Calculated properties

With HSE06 (partly with r²SCAN force constants) + T-matrix and Boltzmann transport, we obtain for a Mn-on-C substitution in 3C-silicon carbide in #216 (net charge +1, 2 unpaired e⁻, Mn relaxes off-site to a V-Mn_i-like complex, no scattering by free electrons or holes) (remark: the same calculation in r2SCAN missed its lab check on dopants that give free carriers; the defect's scattering is probably a little low; leaves out scattering by the defect's spin or reorientation; may not be converged in the phonon mesh; from a small supercell, whose images affect the defect strongly) a threshold defect concentration (10% decrease in lattice thermal conductivity κ_lat, 300 K) of 1.7e+18 cm^-3 and a threshold defect concentration (50% decrease in lattice thermal conductivity κ_lat, 300 K) of 3.4e+19 cm^-3.

With r²SCAN + T-matrix and Boltzmann transport, we obtain for the point defect Al_Zn in rhombohedral IGZO in R3m, No. 160 (ordered model, charge +1, no free-carrier scattering, averaged over directions) (remark: this method missed its lab check on dopants that give free carriers; the defect's scattering is probably a little low; the real, disordered material conducts heat much less well) a threshold defect concentration (10% decrease in lattice thermal conductivity κ_lat, 300 K) of 1.1e+20 cm^-3.

With PBEsol (partly with r²SCAN force constants) + T-matrix and Boltzmann transport, we obtain for the point defect As_N in wurtzite aluminium nitride in P6_3mc, No. 186 (charge +1, 1 unpaired electron, no free-carrier scattering, averaged over directions) (remark: the same calculation in r2SCAN missed its lab check on dopants that give free carriers; the defect's scattering is probably a little low; leaves out scattering by the defect's spin or reorientation; from a small supercell, whose images affect the defect strongly; sensitive to a small gap between the defect's levels) a threshold defect concentration (10% decrease in lattice thermal conductivity κ_lat, 300 K) of 1.2e+18 cm^-3 and a threshold defect concentration (50% decrease in lattice thermal conductivity κ_lat, 300 K) of 2.3e+19 cm^-3.

Calculations on the point defect Li_Si in diamond cubic elemental silicon (charge -1, 2 unpaired electrons, no free-carrier scattering) with HSE06 (partly with r²SCAN force constants) + T-matrix and Boltzmann transport (remark: the same calculation in r2SCAN missed its lab check on dopants that give free carriers; leaves out scattering by the defect's spin or reorientation; rough, as its electronic state depends on the k-points; rough, as an atom is too loosely held to be harmonic) yield a threshold defect concentration (10% decrease in lattice thermal conductivity κ_lat, 300 K) of 9.7e+17 cm^-3 and a threshold defect concentration (50% decrease in lattice thermal conductivity κ_lat, 300 K) of 2e+19 cm^-3.

With PBEsol (partly with r²SCAN force constants) + T-matrix and Boltzmann transport, we obtain for the point defect Sb_C in diamond (carbon) (charge +1, no free-carrier scattering) (remark: the same calculation in r2SCAN missed its lab check on dopants that give free carriers; from a small supercell, whose images affect the defect strongly) a threshold defect concentration (10% decrease in lattice thermal conductivity κ_lat, 300 K) of 1.1e+18 cm^-3 and a threshold defect concentration (50% decrease in lattice thermal conductivity κ_lat, 300 K) of 1.8e+19 cm^-3.

With HSE06 (partly with r²SCAN force constants) + T-matrix and Boltzmann transport, we obtain for the point defect P_O in alpha-aluminium oxide (neutral, 1 unpaired electron, averaged over directions) (remark: the same calculation in r2SCAN missed its lab check; leaves out scattering by the defect's spin or reorientation) a threshold defect concentration (10% decrease in lattice thermal conductivity κ_lat, 300 K) of 2.9e+19 cm^-3 and a threshold defect concentration (50% decrease in lattice thermal conductivity κ_lat, 300 K) of 4.7e+20 cm^-3.

With PBEsol (partly with r²SCAN force constants) + T-matrix and Boltzmann transport, we obtain for the point defect H_i in zinc-blende gallium monoarsenide in F-43m, No. 216 (charge -1, no free-carrier scattering) (remark: the same calculation in r2SCAN missed its lab check on dopants that give free carriers; the defect's scattering is probably a little low; from a small supercell, whose images affect the defect strongly) a threshold defect concentration (10% decrease in lattice thermal conductivity κ_lat, 300 K) of 6.5e+18 cm^-3 and a threshold defect concentration (50% decrease in lattice thermal conductivity κ_lat, 300 K) of 1.4e+20 cm^-3.